First-principles data

At the HSE06 on r2SCAN geometries level, an O atom (bonded to 1 Ga and 2 Zn; 3.40 Å from the defect) at an O vacancy holding one H (charge -1; as H on metal; the missing O was bonded to 2 Ga and 2 Zn; nearest metals Ga at 1.8 Å, Zn at 2.5 Å, Ga at 2.9 Å, In at 3.3 Å and Zn at 3.5 Å) in low-density non-crystalline InGaZnO4 (mass density 5.24 g/cm³) (remark: such values missed their lab check; a learned potential made the glass; it may ionize in a larger cell; metals trap two of the electrons, and in HSE06 such forms are almost never as stable as charge +1; includes a lasting rearrangement of the glass; the sign means little, as η is near 1) shows a quadrupole coupling C_Q of ¹⁷O of -3.44 MHz. According to r2SCAN meta-GGA, an O atom (bonded to 2 Ga and 1 Zn; 2.85 Å from the defect) at interstitial H (charge +1; as a hydroxyl; nearest metals Ga at 2.3 Å, Zn at 2.4 Å, Ga at 3.3 Å, Zn at 3.3 Å and Zn at 3.4 Å) in amorphous In-Ga-Zn oxide (In:Ga:Zn = 1:3:2) (remark: such values missed their lab check; a learned potential made the glass) has a quadrupole coupling C_Q of ¹⁷O of 6.24 MHz and a field-gradient asymmetry η of 0.53.